Compound, Symmetry, System, lab value, Functional, Remark, net magnetization [Bohr magnetons per atom]
La2ScFeO6, R-3, at 20 GPa, -, r²SCAN, -, 0.5
trigonal TiReS2Se2, P3m1, lattice fixed to that of SnReS2Se2, -, PBEsol, -, 0.0
hexagonal Mn6SnBi, P-6m2, (11-20)-plane biaxial strain: -2%, -, LDA, -, 1.4
CaCu5-type LaCo5, P6/mmm, +1% uniaxial strain along [1-100], "unstrained LaCo5 (CaCu5 type, P6/mmm): saturation moment per atom 1.18 μB", rVV10, -, 1.1
tetragonal Sn2FeNbO6, P4/mmm, at a pressure of 3 GPa, -, WC, -, 0.3
Rb2LiNiF6, Fm-3m, -, -, PBE+U, -, 0.0
PtMn2, Immm, on the lattice of PtNi2, -, PBEsol, -, 0.5
Mn2FePtNi4, Pmm2, -, -, PBEsol, -, 1.3
monoclinic vanadium(III) oxyfluoride (VOF), P21, -, -, PBE+U, -, 0.7
monoclinic RuCo3N, C2, -, -, PBEsol, -, 0.7
ZrVSe4, Pc, -, -, SCAN, -, 0.2
monoclinic Na5Fe2Cr5O12, C2, -, -, r²SCAN, -, 0.1
orthorhombic Co3Pt2Cu3Al8, Pmm2, (001)-plane biaxial strain: +2.4%, -, vdW-DF-C09, doubtful: the smearing may have much effect on the result, 0.0
orthorhombic Fe2Co3PtNi2, Pmmm, -, -, PBEsol, -, 1.5
RbScFeN2, P-4m2, -, -, PBEsol, not the ground state, 0.5
orthorhombic FeCo2Pt, Pmm2, "[010] axis strained by +2.4%, remaining dimensions unchanged", -, PBEsol, -, 1.6
trigonal Ti2VMoS8, P3m1, -, -, PBE+D3(BJ), -, 0.1
monoclinic VFeB8, P2/m, -, -, PBEsol, -, 0.0
monoclinic FeCrSi2, P21, uniaxial strain ∥ [100]: +1.5%, -, rSCAN, -, 0.5
CoNiSi, F-43m, -, -, r²SCAN, -, 0.7
cubic Mg4VN4, P-43m, (110)-plane biaxial strain: +2.4%, -, optB88-vdW, -, 0.1
monoclinic Co3Pd2Ni3, Pm, -, -, r²SCAN+rVV10, -, 1.1
Co3Ni2Ag, P-3m1, on the lattice of Co3Ni2Cu, -, PBE, -, 1.0
tetragonal Sr2TiRuO6, P4/mmm, at a pressure of 1.5 GPa, -, PBEsol, -, 0.1